[r2SCAN+rVV10 and r2SCAN] La5GaTe8 in I-4: C11 = 97.4 GPa, C12 = 24.2 GPa, C13 = 27.4 GPa, C33 = 101 GPa, C44 = 19.9 GPa, C66 = 20.7 GPa
[r2SCAN+U and HSE06] tetragonal CrTiSbO6 in P42nm, tetragonal: C11 = 286 GPa, C12 = 191 GPa, C13 = 155 GPa, C33 = 467 GPa, C44 = 120 GPa, C66 = 228 GPa
[r²SCAN] monoclinic Cu2ZnGeTeS3 in Cm, monoclinic: C46 = -0.9 GPa
[r²SCAN] orthorhombic Lu5Y3O12 in I212121, orthorhombic: C44 = 80.2 GPa, C55 = 80.8 GPa, C66 = 79.6 GPa
[r²SCAN] half-Heusler YNiSb: C11 = 205 GPa, C12 = 44.9 GPa, C44 = 51.2 GPa
[r²SCAN] orthorhombic Ca3(BH4)3(BO3) (calcium borohydride borate) in Cmc21, orthorhombic: C11 = 84.3 GPa, C12 = 34.0 GPa, C13 = 33.5 GPa, C22 = 81.9 GPa, C23 = 28.3 GPa, C33 = 91.8 GPa
[r²SCAN] monoclinic gallium(III) selenide: C11 = 68.5 GPa, C12 = 19.8 GPa, C13 = 15.2 GPa, C22 = 59.0 GPa, C23 = 13.0 GPa, C33 = 91.5 GPa
[r²SCAN] monoclinic HgBeS2 in Cm, monoclinic: C46 = 7.9 GPa
[r²SCAN] Ag4SeS in P4mm: C11 = 64.0 GPa, C12 = 21.1 GPa, C13 = 13.5 GPa, C33 = 26.2 GPa, C44 = 2.6 GPa, C66 = 29.2 GPa
[r2SCAN+U and HSE06] rhombohedral AlCr2VO6 in R3, rhombohedral: C15 = 8.9 GPa
[r2SCAN+U and HSE06] orthorhombic Ni2(O3)(SO4) in Pmn21, orthorhombic: C44 = 49.4 GPa, C55 = 16.5 GPa, C66 = 53.9 GPa
[r2SCAN+rVV10 and r2SCAN] monoclinic B2S2O9 in C2, monoclinic: C44 = 36.6 GPa, C55 = 37.7 GPa, C66 = 67.3 GPa, C15 = 7.7 GPa, C25 = -27.8 GPa, C35 = -1.6 GPa
[r2SCAN and HSE06] melilite-type Gd2Be2GeO7: C11 = 288 GPa, C12 = 124 GPa, C13 = 94.7 GPa, C33 = 274 GPa, C44 = 76.8 GPa, C66 = 99.2 GPa
[r2SCAN+rVV10 and r2SCAN] BaZnSnS4 in Fdd2: C11 = 73.1 GPa, C12 = 25.6 GPa, C13 = 22.3 GPa, C22 = 49.6 GPa, C23 = 27.6 GPa, C33 = 78.4 GPa
[r²SCAN] Y2Ag2SeS3 in Cm: C11 = 126 GPa, C12 = 35.3 GPa, C13 = 50.8 GPa, C22 = 127 GPa, C23 = 46.7 GPa, C33 = 95.8 GPa
[r²SCAN] La3Si2O7Cl3 in P21: C44 = 46.9 GPa, C55 = 48.4 GPa, C66 = 40.6 GPa, C15 = 2.5 GPa, C25 = -3.3 GPa, C35 = -1.3 GPa
[r2SCAN and PBEsol+U] monoclinic BaFe2S3 in Pm, monoclinic: C11 = 52.9 GPa, C12 = 27.7 GPa, C13 = 26.2 GPa, C22 = 106 GPa, C23 = 30.1 GPa, C33 = 60.7 GPa
[r²SCAN] Ti2Ni2InBi in I-42d: C11 = 222 GPa, C12 = 77.8 GPa, C13 = 76.9 GPa, C33 = 215 GPa, C44 = 59.4 GPa, C66 = 59.7 GPa
[r²SCAN] monoclinic SrCa3Sn4O12 in Pm, monoclinic: C11 = 265 GPa, C12 = 104 GPa, C13 = 119 GPa, C22 = 283 GPa, C23 = 102 GPa, C33 = 289 GPa
[r²SCAN] orthorhombic Ca3ZnAl4O10 in Pca21, orthorhombic: C44 = 61.6 GPa, C55 = 59.2 GPa, C66 = 50.1 GPa
[r2SCAN+rVV10 and r2SCAN] orthorhombic potassium thioantimonate: C44 = 8.2 GPa, C55 = 0.8 GPa, C66 = 5.3 GPa
[r²SCAN] hexagonal CaSO4 (calcium sulfate) in P6422, hexagonal: C11 = 110 GPa, C12 = 38.6 GPa, C13 = 37.8 GPa, C33 = 152 GPa, C44 = 33.8 GPa
[r2SCAN+rVV10 and r2SCAN] monoclinic AgC12N2H8Cl in C2, monoclinic: C46 = -2.6 GPa
[r2SCAN+U and HSE06] Mn3SiS2F6 in C2: C46 = 3.5 GPa